Calculated properties

| Formula | Space group | Case | Functional | Result |
|---|---|---|---|---|
| tungsten molybdenum nitride W₂Mo₅N₇ | P-6m2 | +2% (0001) biaxial strain | r2SCAN meta-GGA | lattice constant a 2.923 Å; lattice constant c 19.79 Å; density 10.72 g/cm³; mean distance to the nearest neighbour 2.187 Å; shortest distance from N to its first shell of neighbours 2.169 Å; longest distance from N to its first shell of neighbours 2.241 Å |
| barium strontium manganese oxide Ba₅SrMn₆O₁₈ | P-6m2 | - | PBE+U | lattice constant a 5.694 Å; lattice constant c 14.23 Å |
| Fe₂PtPd intermetallic | I4/mmm | - | DFT (PBE) | lattice constant a 3.854 Å; lattice constant c 7.490 Å; density 12.34 g/cm³; mean distance to the nearest neighbour 2.687 Å |
| CdHgS2 | P-4m2 | -0.75% biaxial strain in the (001) plane | DFT (PBEsol) | lattice constant a 4.120 Å; lattice constant c 5.906 Å; density 6.247 g/cm³; mean distance to the nearest neighbour 2.529 Å; shortest distance from Cd to its first shell of neighbours 2.524 Å; longest distance from Cd to its first shell of neighbours 2.524 Å |